First-principles data

With BLYP, we obtain for AlAu2Mg (space group P6_3/mmc) a DOS within ~0.2 eV of EF of 0.224 states/eV per atom.
With MGGAC, we obtain for Au2GeSTe2 (space group P3m1) a DOS within ~0.2 eV of EF of 0.496 states/eV per atom.
Calculations on Al3AsSb2 (space group Pmm2) with r²SCAN yield a density of 4.073 g/cm^3, an average nearest-neighbor distance of 2.560 Å, a unit cell dimension a of 4.252 Å, a b lattice parameter of 12.77 Å, a c of 5.999 Å and an average nearest-neighbor distance at the 4-coordinate Al site of 2.605 Å.
Calculations on SnPd2Ca (space group R-3m) (+4.5% strain applied along the [1-100] axis) with HSE06 yield a theoretical band gap Eg of 0.00 eV.